When Be18CuBSe16S4 (No. 111) (temperature: 300) is calculated with r2SCAN, the largest principal value of the r2SCAN BTE lattice thermal conductivity tensor at 300 K is 37.29 W/mK, the Tr(κ_L)/3 of the isotopically pure material at 300 K (BTE, r2SCAN functional) is 38.50 W/mK, the Γ_4ph/Γ_total of heat-carrying phonons at 300 K (r2SCAN, BTE) is 5.2 %, the thermal-conductivity-weighted median phonon mean free path at 300 K from r2SCAN BTE calculations is 254.4 nm, the a-axis lattice thermal conductivity at 300 K (r2SCAN, phonon BTE) is 37.29 W/mK and the κ_L along b at 300 K (r2SCAN, phonon BTE) is 37.29 W/mK.
When wolframite indium niobate (temperature: 300) is calculated with r2SCAN, the largest principal value of the r2SCAN BTE lattice thermal conductivity tensor at 300 K is 12.22 W/mK, the Tr(κ_L)/3 of the isotopically pure material at 300 K (BTE, r2SCAN functional) is 9.59 W/mK, the Γ_4ph/Γ_total of heat-carrying phonons at 300 K (r2SCAN, BTE) is 4.1 %, the thermal-conductivity-weighted median phonon mean free path at 300 K from r2SCAN BTE calculations is 37.5 nm, the a-axis lattice thermal conductivity at 300 K (r2SCAN, phonon BTE) is 9.88 W/mK and the κ_L along b at 300 K (r2SCAN, phonon BTE) is 6.67 W/mK.